Computed values

When a neutral Pt-on-Ir antisite in Ir2RhPt (P4/mmm) (32-atom cell, from the pure elements) is calculated with r2SCAN, the defect formation energy is -0.1 eV. We ran r2SCAN on neutral interstitial mercury (Hg_i) in CdHg4S2Se3 (Imm2) (30-atom supercell, referenced to the pure elements) and found that its defect formation energy is 1.8 eV. We ran SevenNet-l3i5+D3(BJ) (machine-learned potential) on a neutral sulfur-on-hafnium antisite defect (S_Hf) (site 2 of 4) in Hf4ZrS9Se (P3m1) (45-atom supercell, referenced to the pure elements) and found that its defect formation energy is 5.7 eV. We ran vdW-DF-C09 on a neutral cobalt-on-aluminum antisite defect (Co_Al) (next to 8 Ru) in Ru7CoAl8 (Cmmm) (32-atom supercell, referenced to the pure elements) (remark: doubtful: it includes the strain energy of another functional's geometry) and found that its defect formation energy is 1.9 eV. We ran PBEsol on a neutral scandium-on-gold antisite defect (Sc_Au) in ScPdAuAg (I-4m2) (32-atom supercell, referenced to the pure elements) and found that its defect formation energy is 0.8 eV. We ran PBEsol on a neutral carbon-on-sulfur antisite defect (C_S) (next to 3 Sc and 3 Y) in YSc3C2S2 (P3m1) (32-atom supercell, referenced to the pure elements) and found that its defect formation energy is 6.2 eV. When a neutral platinum-on-sulfur antisite defect (Pt_S) in a sheet of PtS2 (36-atom host supercell, S-rich regime) is calculated with PET-OMAD-S (machine-learned potential), the defect formation energy is 3.9 eV. When a neutral chromium-on-vanadium antisite defect (Cr_V) in V2Cr3 (I4/mmm) (25-atom host supercell, V-rich regime) is calculated with SCAN+rVV10 (remark: doubtful: it includes the strain energy of another functional's geometry), the defect formation energy is 0.4 eV. We ran optPBE-vdW on a neutral lanthanum-on-copper antisite defect (La_Cu) in MgLaCu2Ga2 (C2/m) (24-atom supercell, referenced to the pure elements) (remark: doubtful: it includes the strain energy of another functional's geometry) and found that its defect formation energy is 1.9 eV. We ran SevenNet-l3i5 (machine-learned potential) on the neutral copper interstitial (Cu_i) in Ba4Au2AsP (P2/m) (32-atom supercell, referenced to the pure elements) and found that its defect formation energy is 0.1 eV. We ran GAM on a neutral Au-on-Cu antisite (13-fold site) in Au4Cu3 (I4/mmm) (35-atom cell, Cu-rich) (remark: doubtful: it includes the strain energy of another functional's geometry) and found that its defect formation energy is 0.5 eV. We ran PBEsol on the neutral hydrogen interstitial (H_i) in Pb2SSe (Cm) (36-atom supercell, referenced to the pure elements) and found that its defect formation energy is 0.9 eV. We ran PBEsol on a neutral indium-on-hafnium antisite defect (In_Hf) (13-fold site) in Hf6PdIn2 (P-62m) (27-atom supercell, referenced to the pure elements) and found that its defect formation energy is 0.3 eV. When a neutral zinc-on-cadmium antisite defect (Zn_Cd) in MgCdZnO3 (C2/m) (36-atom supercell, referenced to the pure elements) is calculated with r2SCAN, the defect formation energy is -0.6 eV. When a neutral bromine vacancy (V_Br) (site 2 of 3) in Li3LuBr6 (C2) (30-atom supercell, referenced to the pure elements) is calculated with optB88-vdW (remark: doubtful: it includes the strain energy of another functional's geometry), the defect formation energy is 4.5 eV. When a neutral oxygen vacancy (V_O) (next to 1 Ir and 1 W) in IrWO5 (Amm2) (28-atom supercell, referenced to the pure elements) is calculated with HSE06 (remark: doubtful: it includes the strain energy of another functional's geometry), the defect formation energy is 3.4 eV. When a neutral silicon vacancy (V_Si) in La2CuSi (R3m) (32-atom supercell, referenced to the pure elements) is calculated with r2SCAN, the defect formation energy is 2.6 eV. We ran PET-OMat-S (machine-learned potential) on a neutral cobalt-on-silicon antisite defect (Co_Si) in GdCo2Si2 (I4/mmm) (40-atom supercell, referenced to the pure elements) and found that its defect formation energy is 2.2 eV. When neutral interstitial carbon (C_i) in YPt2B2C (I4/mmm) (30-atom supercell, referenced to the pure elements) is calculated with vdW-DF2, the defect formation energy is 2.0 eV. When a neutral gallium vacancy (V_Ga) in InGa2Te4 (I-4) (35-atom supercell, referenced to the pure elements) is calculated with MS0 (remark: doubtful: it includes the strain energy of another functional's geometry), the defect formation energy is -1.4 eV. We ran mBEEF on a neutral Au vacancy (6-fold site) in La3Au8In3 (C2/m) (28-atom cell, from the pure elements) (remark: doubtful: it includes the strain energy of another functional's geometry) and found that its defect formation energy is 1.3 eV. We ran PET-OMAD-S (machine-learned potential) on a neutral B vacancy in Nb5B2As (Fmmm) (32-atom cell, from the pure elements) and found that its defect formation energy is 2.9 eV. We ran HSE06 on a neutral bismuth vacancy (V_Bi) in Y5Bi4Te (I4/m) (30-atom supercell, referenced to the pure elements) (remark: doubtful: it includes the strain energy of another functional's geometry) and found that its defect formation energy is 3.5 eV. We ran LDA on neutral interstitial selenium (Se_i) in Pb4SSe3 (P4/mmm) (32-atom supercell, referenced to the pure elements) (remark: doubtful: it includes the strain energy of another functional's geometry) and found that its defect formation energy is 0.6 eV. We ran PET-OMat-S (machine-learned potential) on a neutral iron vacancy (Vac_Fe) in VMnFeCo (F-43m) (32-atom supercell, referenced to the pure elements) and found that its defect formation energy is 2.3 eV. When a neutral Zn-on-Hf antisite (next to 3 Hf, 1 Sc and 12 Zn) in ScHf3Zn8 (P3m1) (36-atom cell, from the pure elements) is calculated with r²SCAN+SOC (remark: doubtful: it includes the strain energy of another functional's geometry), the defect formation energy is 0.4 eV. When a neutral chromium vacancy (V_Cr) in CrAlF6 (P-31c) (48-atom supercell, referenced to the pure elements) is calculated with PBEsol, the defect formation energy is 9.8 eV. When a neutral Cu-on-Mo antisite in Ti3Mo2Cu (P4/mmm) (24-atom cell, from the pure elements) is calculated with MS0 (remark: doubtful: it includes the strain energy of another functional's geometry), the defect formation energy is -0.3 eV. We ran PET-MAD-S 1.6 (machine-learned potential) on a neutral tantalum vacancy (V_Ta) in Ta4AlGe (I422) (24-atom supercell, referenced to the pure elements) and found that its defect formation energy is 2.9 eV. When a neutral N interstitial in PuPd2Si2 (Fmmm) (30-atom cell, from the pure elements) is calculated with SevenNet-l3i5 (machine-learned potential), the defect formation energy is -1.1 eV. When a neutral carbon vacancy (V_C) (next to 1 Hf, 3 Nb and 2 Ta) in HfTa2Nb2C5 (C2/m) (30-atom supercell, referenced to the pure elements) is calculated with PET-OMat-S (machine-learned potential), the defect formation energy is 0.3 eV. When a neutral tellurium vacancy (V_Te) (site 1 of 2) in Y8Bi3SbTe4 (R-3m) (32-atom supercell, referenced to the pure elements) is calculated with LDA (remark: doubtful: it includes the strain energy of another functional's geometry), the defect formation energy is 4.3 eV.